Relaxed structures from a DFT study of interstitial N at the threading mixed (a+c) dislocation in AlN (P63mc)

They can include metastable forms and reference structures, such as a clean host or a free molecule. Learned potentials proposed many of the starting structures, and made any amorphous part.

The defect in the dipole's cell (Al336N337, charge +3), relaxed in r2SCAN:
673
Lattice="18.421 -18.8895 1.8583 18.7425 18.8895 -2.6399 0 0 9.9566" pbc="T T T"
N 22.883 11.662 -1.539
Al 27.468 7.256 -1.407
N 16.691 11.742 -1.435
N 19.819 11.705 -1.409
Al 25.925 9.868 -1.269
N 21.55 14.382 -1.259
N 15.268 14.454 -1.343
Al 13.489 9.91 -1.151
N 18.448 14.423 -1.197
Al 24.425 7.215 -1.077
Al 26.06 4.585 -1.034
Al 15.109 7.19 -0.997
Al 22.868 9.877 -0.995
Al 24.454 12.529 -1.015
Al 18.258 7.209 -0.879
Al 21.363 7.203 -0.906
Al 16.651 9.906 -0.926
Al 19.784 9.895 -0.88
Al 15.129 12.638 -0.896
N 17.304 17.139 -0.885
N 20.393 17.102 -0.938
Al 16.836 4.51 -0.797
Al 19.958 4.516 -0.766
Al 23.033 4.521 -0.837
Al 18.301 12.597 -0.763
Al 21.405 12.574 -0.806
Al 24.853 1.851 -0.669
Al 27.894 2.036 -0.724
Al 34.545 1.04 -0.553
Al 18.684 1.817 -0.579
Al 21.772 1.819 -0.601
Al 16.929 15.326 -0.551
Al 29.578 -0.47 -0.479
Al 31.454 1.239 -0.529
Al 20.076 15.292 -0.543
Al 23.573 -0.876 -0.385
Al 26.637 -0.794 -0.391
N 31.845 4.666 -0.302
Al 18.926 18.018 -0.221
Al 9.448 0.451 -0.062
Al 33.408 3.721 -0.054
N 30.287 -4.343 -0.035
Al 28.509 -3.425 0.029
N 7.096 4.41 -0.007
Al 6.564 0.782 0.07
Al 3.515 0.876 0.089
Al 13.173 -3.68 0.23
Al 32.047 -3.553 0.314
N 28.946 4.669 0.338
N 8.826 7.088 0.298
Al 5.434 3.538 0.402
N 10.379 9.886 0.44
Al 30.306 -6.266 0.47
N 10.373 4.268 0.476
N 27.417 7.266 0.47
N 8.709 -4.66 0.63
Al 8.623 3.425 0.608
N 11.962 7.116 0.65
N 25.882 9.892 0.614
Al 11.756 -6.363 0.703
Al 7.185 6.194 0.704
N 7.161 -7.268 0.791
Al 30.513 3.952 0.753
N 26.05 4.556 0.847
N 24.405 7.214 0.81
N 13.508 9.964 0.769
Al 28.992 6.438 0.89
N 15.121 7.2 0.916
N 22.839 9.894 0.897
N 24.399 12.569 0.872
Al 10.244 -9.007 0.974
Al 10.265 -3.864 0.99
N 32.59 -1.778 0.996
N 13.68 4.412 0.963
Al 10.356 6.109 1.039
N 18.263 7.215 1.024
N 21.359 7.204 0.99
Al 27.456 9.026 1.04
N 16.648 9.941 0.98
N 19.768 9.912 1.019
N 15.12 12.742 1.035
N 16.856 4.498 1.111
N 19.976 4.507 1.134
N 23.045 4.507 1.055
N 18.272 12.632 1.14
N 21.361 12.604 1.09
Al 8.735 -6.406 1.2
N 5.814 -4.57 1.173
N 24.887 1.821 1.234
N 27.962 1.944 1.151
Al 11.925 8.953 1.188
N 34.509 1.004 1.339
N 31.483 1.266 1.344
N 12.507 1.61 1.33
N 15.612 1.763 1.313
N 18.709 1.801 1.324
N 21.8 1.801 1.301
Al 25.969 6.352 1.313
N 29.558 -0.572 1.389
Al 27.603 3.738 1.413
Al 13.555 6.249 1.418
Al 24.399 8.991 1.374
Al 13.493 11.782 1.355
N 20.019 15.331 1.354
N 16.903 15.378 1.367
N 7.795 -1.965 1.506
N 20.521 -0.907 1.529
N 23.597 -0.899 1.514
N 26.644 -0.83 1.499
Al 12.166 3.433 1.542
Al 22.921 6.307 1.549
Al 15.072 9.015 1.466
Al 22.906 11.656 1.55
N 4.729 -1.831 1.622
N 11.323 -1.33 1.635
N 14.355 -0.995 1.633
N 17.439 -0.918 1.565
Al 24.606 3.633 1.649
Al 16.714 6.31 1.601
Al 19.836 6.31 1.64
Al 18.22 9.011 1.594
Al 21.327 8.991 1.562
Al 16.695 11.723 1.623
N 22.324 -14.386 1.726
N 19.208 -14.33 1.75
Al 7.38 -3.744 1.732
N 19.232 -3.613 1.749
N 22.32 -3.616 1.725
Al 34.264 -0.835 1.687
Al 15.325 3.578 1.718
Al 19.83 11.686 1.672
N 18.88 18.063 1.674
N 25.421 -3.589 1.775
Al 31.316 -0.612 1.833
N 9.418 0.485 1.799
Al 18.452 3.611 1.777
Al 21.547 3.611 1.756
N 33.382 3.766 1.81
Al 21.553 14.359 1.821
N 16.141 -14.267 1.911
N 20.925 -11.685 1.88
N 24.073 -11.741 1.933
N 22.537 -9.023 1.932
N 20.925 -6.317 1.87
N 24.043 -6.323 1.904
N 16.167 -3.634 1.859
N 28.504 -3.472 1.907
Al 23.374 0.922 1.942
Al 26.479 1.008 1.902
Al 18.475 14.395 1.859
Al 15.387 14.451 1.876
Al 18.872 -17.961 1.995
N 17.824 -11.644 1.98
N 19.418 -8.992 1.958
N 25.678 -9.039 2.047
N 17.831 -6.308 1.957
Al 4.397 -3.638 1.997
N 6.567 0.823 1.958
Al 14.132 0.832 2.009
N 3.52 0.901 1.986
Al 17.2 0.896 1.99
Al 20.284 0.907 1.974
Al 29.619 1.381 1.955
N 16.33 -8.98 2.128
N 27.179 -6.27 2.072
N 13.146 -3.758 2.096
Al 33.054 1.983 2.101
Al 20.394 17.081 2.137
Al 20.738 -15.287 2.238
N 14.753 -11.609 2.247
N 14.768 -6.34 2.179
Al 19.01 -1.802 2.205
Al 22.084 -1.798 2.179
Al 25.161 -1.754 2.189
Al 28.232 -1.6 2.177
Al 11.178 0.52 2.181
Al 17.34 17.147 2.185
Al 17.671 -15.233 2.33
Al 15.946 -1.824 2.28
Al 9.495 -1.495 2.342
Al 6.354 -1.014 2.292
N 5.454 3.575 2.309
Al 22.465 -12.618 2.433
N 13.255 -8.97 2.444
N 30.324 -6.206 2.373
Al 17.727 -4.505 2.449
Al 20.788 -4.508 2.371
Al 23.878 -4.503 2.386
Al 12.902 -1.967 2.394
Al 3.26 -0.917 2.363
Al 19.368 -12.571 2.464
Al 20.967 -9.903 2.513
Al 19.388 -7.199 2.521
Al 22.478 -7.219 2.488
Al 26.967 -4.434 2.51
N 8.645 3.442 2.502
N 30.414 3.692 2.512
Al 17.888 -9.874 2.62
Al 24.082 -9.943 2.553
Al 25.597 -7.22 2.584
N 11.704 -6.337 2.582
Al 14.711 -4.549 2.649
Al 29.96 -4.41 2.592
N 7.215 6.221 2.613
Al 16.31 -12.524 2.653
N 11.711 -11.592 2.665
Al 27.214 -9.98 2.741
Al 16.332 -7.199 2.688
Al 8.203 1.593 2.661
Al 5.124 1.746 2.675
Al 2.047 1.81 2.691
Al 28.719 -7.192 2.824
N 10.136 -3.651 2.763
Al 31.967 4.615 2.808
N 28.949 6.374 2.765
Al 14.828 -9.845 2.877
N 10.193 -8.99 2.854
N 27.413 8.99 2.922
Al 13.283 -12.465 3.036
Al 13.285 -7.2 3.005
N 10.413 6.123 2.961
N 8.677 -6.355 3.078
Al 11.696 -4.546 3.096
Al 7.1 4.369 3.057
N 11.963 8.962 3.105
N 25.925 6.31 3.199
Al 11.777 -9.839 3.263
N 27.528 3.653 3.279
N 13.582 6.245 3.328
N 24.363 8.97 3.263
N 13.519 11.822 3.276
Al 10.253 -7.238 3.446
N 12.141 3.451 3.432
Al 29.066 4.641 3.432
N 22.885 6.28 3.444
Al 8.794 7.065 3.361
N 15.087 9.028 3.376
N 22.887 11.66 3.438
N 24.556 3.586 3.541
N 16.708 6.305 3.506
N 19.813 6.296 3.539
N 18.214 9.017 3.496
N 21.306 8.985 3.458
Al 10.346 9.857 3.509
N 16.7 11.752 3.527
N 7.276 -3.657 3.597
N 31.935 -3.451 3.645
N 34.275 -0.737 3.587
N 15.302 3.563 3.624
Al 10.409 4.281 3.558
Al 27.469 7.254 3.569
N 19.826 11.702 3.57
Al 8.831 -4.618 3.747
N 31.323 -0.592 3.704
N 18.42 3.589 3.681
N 21.506 3.578 3.655
Al 11.94 7.104 3.71
Al 25.926 9.867 3.708
N 21.571 14.38 3.714
N 23.343 0.88 3.846
N 26.459 0.949 3.81
N 29.559 1.266 3.836
Al 13.489 9.916 3.823
N 18.51 14.426 3.761
N 15.414 14.533 3.783
N 18.864 -17.947 3.892
Al 7.21 -7.247 3.889
N 4.321 -3.591 3.887
N 14.106 0.8 3.904
N 17.168 0.865 3.889
N 20.249 0.873 3.876
Al 26.062 4.582 3.939
Al 24.426 7.214 3.901
N 33.023 2.039 3.986
Al 13.655 4.445 4.024
Al 15.108 7.194 3.98
Al 16.656 9.911 4.048
Al 22.869 9.876 3.983
Al 24.457 12.529 3.962
N 20.415 17.105 4.039
N 20.746 -15.266 4.138
N 18.977 -1.835 4.104
N 22.062 -1.832 4.081
N 25.156 -1.801 4.094
N 28.222 -1.705 4.055
N 11.157 0.554 4.056
Al 23.034 4.52 4.142
Al 18.258 7.21 4.098
Al 21.364 7.202 4.073
Al 19.786 9.894 4.098
Al 15.162 12.645 4.097
N 17.353 17.181 4.089
N 17.663 -15.225 4.221
N 15.907 -1.863 4.175
N 9.434 -1.384 4.244
N 6.291 -0.957 4.194
Al 27.932 2.016 4.248
Al 16.836 4.511 4.181
Al 19.958 4.517 4.212
Al 18.314 12.603 4.212
Al 21.411 12.573 4.17
N 22.477 -12.595 4.335
Al 5.834 -4.592 4.271
N 17.689 -4.534 4.342
N 20.77 -4.531 4.27
N 23.889 -4.526 4.294
N 12.883 -2.022 4.272
Al 32.75 -1.447 4.272
N 3.198 -0.87 4.261
Al 24.857 1.853 4.319
N 19.362 -12.559 4.359
N 20.964 -9.896 4.412
N 19.366 -7.209 4.416
N 22.479 -7.224 4.391
N 27.053 -4.457 4.428
Al 34.533 1.036 4.404
Al 31.389 1.242 4.381
Al 12.508 1.671 4.401
Al 15.594 1.79 4.388
Al 18.684 1.818 4.4
Al 21.773 1.819 4.379
Al 20.114 15.293 4.437
N 16.289 -12.513 4.538
N 17.866 -9.872 4.512
N 24.099 -9.931 4.459
N 25.629 -7.22 4.495
N 14.651 -4.585 4.532
Al 29.587 -0.555 4.505
Al 17.081 15.364 4.464
Al 17.393 -17.033 4.62
N 16.291 -7.214 4.576
N 30.116 -4.362 4.555
Al 7.747 -2.04 4.606
Al 17.42 -0.895 4.644
Al 20.496 -0.888 4.608
Al 23.572 -0.875 4.597
Al 26.638 -0.796 4.595
N 8.15 1.662 4.551
N 5.078 1.794 4.572
N 1.998 1.851 4.588
N 27.253 -9.969 4.657
N 28.786 -7.164 4.747
N 31.299 -3.771 4.73
Al 4.711 -1.862 4.7
Al 11.297 -1.21 4.731
Al 14.341 -0.953 4.709
N 31.903 4.723 4.665
Al 19.248 -14.364 4.831
Al 22.347 -14.415 4.801
N 14.789 -9.858 4.761
Al 19.215 -3.595 4.829
Al 22.294 -3.598 4.802
Al 18.966 18.033 4.762
N 13.24 -12.503 4.91
N 13.229 -7.23 4.888
Al 20.911 -6.305 4.948
Al 16.165 -3.606 4.945
Al 25.386 -3.561 4.858
Al 9.447 0.451 4.916
Al 33.416 3.72 4.918
Al 16.213 -14.304 5.002
Al 24.064 -11.757 5.003
Al 20.939 -11.698 4.958
Al 19.428 -8.988 5.04
Al 22.525 -9.023 5.007
Al 17.835 -6.293 5.041
Al 24.014 -6.315 4.978
N 11.612 -4.627 4.963
Al 28.451 -3.372 5.043
Al 6.563 0.782 5.047
N 7.096 4.411 4.971
Al 17.863 -11.653 5.067
N 11.731 -9.871 5.143
Al 25.648 -9.047 5.117
Al 27.132 -6.27 5.14
Al 3.513 0.875 5.066
Al 16.36 -8.971 5.217
Al 13.174 -3.68 5.208
Al 14.817 -11.619 5.338
N 10.195 -7.273 5.325
Al 14.79 -6.315 5.274
N 28.947 4.705 5.294
N 8.829 7.092 5.277
Al 5.434 3.538 5.38
N 27.413 7.277 5.448
N 10.392 9.901 5.419
Al 13.302 -8.973 5.538
Al 30.279 -6.296 5.518
N 10.372 4.268 5.454
N 8.713 -4.661 5.607
Al 8.623 3.425 5.586
N 11.961 7.114 5.627
N 25.88 9.896 5.592
Al 11.757 -6.363 5.681
Al 30.548 4.071 5.661
Al 7.186 6.196 5.682
N 13.51 9.948 5.737
Al 11.778 -11.609 5.762
N 7.163 -7.269 5.768
N 26.046 4.566 5.819
N 24.404 7.217 5.788
N 24.399 12.571 5.85
N 13.68 4.41 5.941
Al 28.991 6.462 5.862
N 15.122 7.194 5.892
N 22.839 9.895 5.875
Al 10.245 -9.008 5.951
Al 10.267 -3.864 5.967
N 23.05 4.505 6.035
Al 10.357 6.109 6.018
N 18.267 7.208 6.002
N 21.361 7.202 5.968
Al 27.454 9.034 6.018
N 16.66 9.92 5.956
N 19.771 9.909 5.998
N 15.162 12.65 5.984
N 5.822 -4.571 6.15
N 32.761 -1.476 6.12
N 28.041 1.974 6.141
N 16.858 4.495 6.089
N 19.979 4.504 6.112
N 18.277 12.629 6.118
N 21.364 12.604 6.067
Al 8.736 -6.406 6.177
N 24.919 1.817 6.219
Al 11.928 8.951 6.168
N 29.673 -0.893 6.288
N 34.543 1.078 6.305
N 31.435 1.349 6.289
N 12.508 1.61 6.308
N 15.614 1.762 6.292
N 18.713 1.8 6.302
N 21.812 1.798 6.28
Al 25.967 6.359 6.29
Al 13.532 11.753 6.338
N 20.032 15.329 6.337
Al 32.546 -3.258 6.402
Al 27.604 3.766 6.366
Al 13.555 6.247 6.396
Al 15.077 9.006 6.444
Al 24.399 8.993 6.352
N 16.966 15.382 6.352
N 17.351 -16.98 6.514
N 7.799 -1.965 6.483
N 17.443 -0.918 6.544
N 20.53 -0.908 6.508
N 23.619 -0.903 6.495
N 26.71 -0.855 6.491
Al 12.166 3.432 6.521
Al 22.923 6.306 6.527
Al 21.329 8.989 6.54
Al 22.907 11.656 6.528
N 4.739 -1.831 6.599
N 11.325 -1.33 6.613
N 14.356 -0.995 6.611
Al 24.615 3.631 6.628
Al 16.716 6.307 6.58
Al 19.839 6.307 6.618
Al 18.225 9.001 6.573
Al 16.712 11.693 6.609
Al 19.834 11.683 6.648
N 22.324 -14.387 6.704
N 19.209 -14.333 6.726
Al 7.386 -3.745 6.709
N 19.238 -3.613 6.727
N 22.336 -3.617 6.704
Al 34.388 -0.713 6.717
Al 15.326 3.577 6.696
Al 21.552 3.609 6.735
Al 15.426 14.379 6.724
N 18.889 18.065 6.658
N 20.928 -6.316 6.848
N 16.169 -3.633 6.837
N 25.47 -3.597 6.763
Al 31.287 -0.463 6.846
N 9.419 0.485 6.777
Al 18.454 3.61 6.756
N 33.372 3.782 6.787
Al 21.56 14.357 6.804
N 16.15 -14.27 6.888
N 20.927 -11.685 6.858
N 24.073 -11.742 6.911
N 19.421 -8.991 6.936
N 22.539 -9.022 6.91
N 17.834 -6.306 6.934
N 24.049 -6.324 6.882
N 6.57 0.823 6.936
Al 23.394 0.92 6.919
Al 26.544 1.002 6.867
Al 18.494 14.387 6.861
Al 18.867 -17.962 6.969
N 17.829 -11.643 6.958
N 25.679 -9.041 7.026
N 27.185 -6.293 7.045
Al 4.409 -3.638 6.974
N 28.669 -3.568 6.953
Al 14.133 0.832 6.988
N 3.526 0.903 6.963
Al 17.203 0.896 6.968
Al 20.291 0.906 6.952
N 16.336 -8.973 7.106
N 13.147 -3.757 7.074
Al 29.751 1.875 7.079
Al 33.062 2.003 7.066
Al 20.401 17.08 7.121
Al 20.738 -15.288 7.215
N 14.771 -11.591 7.221
N 14.77 -6.338 7.157
Al 19.015 -1.801 7.183
Al 22.098 -1.797 7.157
Al 25.196 -1.757 7.166
Al 28.316 -1.668 7.191
Al 11.179 0.52 7.159
Al 17.355 17.137 7.182
Al 17.674 -15.237 7.305
Al 20.797 -4.506 7.349
Al 15.948 -1.823 7.258
Al 9.497 -1.498 7.321
Al 6.36 -1.013 7.27
Al 3.274 -0.915 7.341
N 5.455 3.576 7.287
Al 19.37 -12.572 7.442
Al 22.466 -12.618 7.412
N 13.259 -8.964 7.422
N 30.376 -6.133 7.409
Al 17.731 -4.503 7.427
Al 23.903 -4.503 7.366
Al 12.904 -1.967 7.372
N 30.385 3.695 7.421
Al 20.969 -9.902 7.492
Al 24.083 -9.944 7.532
Al 19.39 -7.198 7.499
Al 22.482 -7.217 7.466
Al 27.05 -4.465 7.495
N 8.646 3.442 7.481
Al 16.316 -12.523 7.629
N 11.721 -11.582 7.644
Al 17.891 -9.872 7.598
Al 25.602 -7.223 7.565
N 11.705 -6.335 7.559
Al 14.712 -4.547 7.627
Al 8.205 1.593 7.639
N 7.216 6.221 7.591
Al 27.219 -9.973 7.72
Al 16.335 -7.195 7.667
N 10.136 -3.649 7.739
Al 5.128 1.747 7.653
Al 2.057 1.815 7.671
N 28.949 6.372 7.742
N 10.193 -8.986 7.832
Al 28.732 -7.169 7.817
Al 31.963 4.601 7.798
Al 14.835 -9.834 7.855
N 10.413 6.121 7.94
N 27.413 8.991 7.901
Al 13.308 -12.43 8.013
Al 13.287 -7.195 7.983
Al 30.264 -4.338 7.979
Al 7.101 4.369 8.035
N 8.678 -6.353 8.056
Al 11.697 -4.544 8.074
N 11.963 8.956 8.085
Al 11.78 -9.829 8.239
N 32.241 -3.421 8.234
N 27.527 3.665 8.242
N 25.924 6.312 8.177
N 24.362 8.971 8.241
N 13.533 11.776 8.248
N 13.582 6.242 8.306
Al 8.795 7.065 8.338
Al 10.254 -7.234 8.424
N 12.141 3.45 8.411
Al 29.055 4.656 8.437
N 22.885 6.281 8.422
N 15.087 9.019 8.355
N 21.305 8.986 8.436
N 24.557 3.587 8.519
Al 10.409 4.28 8.537
N 16.708 6.302 8.485
N 19.813 6.295 8.518
N 18.213 9.015 8.476
Al 10.348 9.859 8.482
N 7.277 -3.656 8.575
N 34.319 -0.698 8.595
N 15.302 3.562 8.602
N 21.506 3.578 8.633
Al 8.832 -4.617 8.727
N 31.314 -0.507 8.707
N 18.42 3.588 8.659
Al 11.94 7.102 8.688
N 23.342 0.878 8.82
N 26.46 0.947 8.769
N 18.875 -17.933 8.87
Al 7.21 -7.245 8.867
N 4.324 -3.59 8.865
N 14.105 0.799 8.883
N 17.168 0.864 8.867
N 20.249 0.872 8.853
N 29.592 1.379 8.874
N 11.157 0.553 9.034
N 33.041 2.053 8.955
Al 13.655 4.443 9.002
N 20.748 -15.261 9.117
N 18.977 -1.836 9.082
N 22.064 -1.833 9.058
N 25.163 -1.802 9.066
N 28.266 -1.694 9.075
Al 32.742 -1.473 9.074
N 17.667 -15.206 9.199
N 20.77 -4.531 9.248
N 12.883 -2.023 9.25
N 15.907 -1.863 9.153
N 9.435 -1.385 9.223
N 6.292 -0.956 9.172
N 3.202 -0.869 9.24
N 19.363 -12.554 9.337
N 22.477 -12.593 9.313
Al 5.836 -4.592 9.25
N 17.689 -4.535 9.32
N 23.891 -4.525 9.27
N 20.964 -9.894 9.39
N 24.099 -9.931 9.438
N 19.366 -7.209 9.395
N 22.48 -7.223 9.369
N 27.059 -4.465 9.4
Al 12.508 1.671 9.38
Al 15.594 1.789 9.366
N 16.285 -12.51 9.515
N 17.864 -9.871 9.49
N 25.629 -7.22 9.477
N 14.65 -4.586 9.51
N 8.15 1.662 9.53
Al 17.415 -17.003 9.606
N 27.254 -9.97 9.634
N 16.289 -7.216 9.555
Al 7.747 -2.04 9.585
Al 17.42 -0.895 9.622
Al 20.496 -0.889 9.585
N 5.08 1.795 9.551
N 2.001 1.853 9.568
N 14.784 -9.864 9.742
N 28.785 -7.171 9.719
Al 4.713 -1.862 9.68
Al 11.297 -1.211 9.71
Al 14.341 -0.954 9.688
Al 19.252 -14.356 9.812
Al 22.349 -14.413 9.779
Al 19.215 -3.596 9.806
Al 22.295 -3.598 9.778
Al 25.395 -3.563 9.824
N 13.227 -12.518 9.893
Al 20.939 -11.695 9.937
N 13.227 -7.231 9.867
Al 20.911 -6.305 9.926
N 11.61 -4.627 9.942
Al 16.165 -3.607 9.923
Al 16.209 -14.297 9.981
Al 24.065 -11.756 9.981
Al 17.861 -11.652 10.045
Al 19.427 -8.988 10.018
Al 22.526 -9.022 9.985
Al 17.834 -6.294 10.019
Al 24.015 -6.313 9.955
N 11.73 -9.872 10.121
Al 25.649 -9.047 10.094
Al 27.139 -6.27 10.116
Al 16.357 -8.974 10.197
Al 14.81 -11.625 10.322
N 10.194 -7.272 10.303
Al 14.789 -6.316 10.253
Al 13.3 -8.973 10.518
Al 11.775 -11.606 10.745
N 17.358 -16.971 11.502
